{"formula": "zinc-blende indium monophosphide", "case": "boron at the indium position, neutral charge state, defect density 1×10²⁰ cm⁻³", "xc": "HSE06 (partly with r2SCAN force constants) + T-matrix and Boltzmann transport", "remark": "the same calculation in r2SCAN missed its lab check", "lattice thermal conductivity at room temperature with defect scattering from the mass difference only [W/(m·K)]": 36.7, "lattice thermal conductivity at room temperature with defect scattering from force-constant changes only [W/(m·K)]": 36.5}
{"formula": "C", "sg": "Fd-3m", "case": "Pd on C's site, charge -1, 3 unpaired electrons, no free-carrier scattering", "xc": "HSE06 (partly with r2SCAN force constants) + T-matrix and Boltzmann transport", "remark": "the same calculation in r2SCAN missed its lab check on dopants that give free carriers; leaves out scattering by the defect's spin or reorientation; from a small supercell, whose images affect the defect strongly", "300 K lattice thermal conductivity at a defect density of 1E17 cm-3 [W/(m·K)]": 2580, "k_L (300 K, defect conc. 1e18 cm⁻³) [W/(m·K)]": 2400, "lattice thermal conductivity κ_l (300 K, 1e19 defects/cm³) [W/(m·K)]": 1660, "lattice thermal conductivity at room temperature for a defect concentration of 1 × 10²⁰ cm⁻³ [W/(m·K)]": 549}
{"formula": "α-aluminium oxide", "case": "chlorine at the oxygen position, q = +1, defect density 1×10²⁰ cm⁻³, without phonon-carrier scattering, orientational average", "xc": "r2SCAN + T-matrix and Boltzmann transport", "remark": "this method missed its lab check on dopants that give free carriers; the defect's scattering is probably a little low", "lattice thermal conductivity at room temperature with defect scattering from force-constant changes only [W/(m·K)]": 35.0}
{"formula": "3C-carborundum", "sg": "F-43m", "case": "zinc at the carbon position, defect density 1e20 cm-3, +1 charge state, 3 unpaired spins, electron-phonon scattering not included", "xc": "HSE06 (partly with r2SCAN force constants) + T-matrix and Boltzmann transport", "remark": "the same calculation in r2SCAN missed its lab check on dopants that give free carriers; the defect's scattering is probably a little low; leaves out scattering by the defect's spin or reorientation; may not be converged in the phonon mesh; from a small supercell, whose images affect the defect strongly", "lattice thermal conductivity at room temperature with defect scattering from force-constant changes only [W/(m·K)]": 268}